DFT results

| Formula | Method | Remark | Activation energy for step descent via the exchange mechanism, starting at the upper edge [eV] |
|---|---|---|---|
| isolated Al adatom at an Mn-alloyed A-type step edge on Al(111) (Mn in alternate edge sites) | r2SCAN+rVV10 | this method missed its lab check on barriers; the search for paths was incomplete; the added element's arrangement is assumed | 0.034 |